compound; symmetry; functional; result; lab value
CNBr; Pmmn; r2SCAN+rVV10; "crystallographic density D_x 2.76 g/cm3; energy above the convex hull of competing phases 531 meV per atom; cohesive energy 4.15 eV atom⁻¹"; density 2.005 g/cm³
MgAuGa; Pnma; DFT (r2SCAN); K_0 88 GPa; -
PrCr2B6; Immm; DFT-PBE; K_0 230 GPa; -
Ca3Sn2; P4/mbm; DFT (r2SCAN); ΔH_f -0.70 eV atom⁻¹; -
Sr2TeI2; P-3m1; hybrid DFT (HSE06); computed E_g (direct) 4.06 eV; -
IrTeI; F-43m; hybrid DFT (HSE06); computed energy gap 1.70 eV; -
Ba2NdZn6; Imma; DFT (r2SCAN); ΔH_f -0.30 eV atom⁻¹; -
AcBe2F7; R-3; r2SCAN+rVV10; volume 11.5 Å3/atom; -
W2TcIr(111) surface; Pmm2; DFT (r2SCAN); E_surf 2.88 J/m2; -
FeVO4; I41md; r2SCAN+U; "crystallographic density D_x 4.69 g/cm3; energy above the convex hull of competing phases 88 meV per atom"; FeVO4 (P-1): density 3650 kg/m³
CrThO4; I41/amd; r2SCAN+U+rVV10; net magnetic moment μ 0.00 Bohr magnetons per atom; -
Li6Cd3As4; R3m; DFT (r2SCAN); K_0 48 GPa; -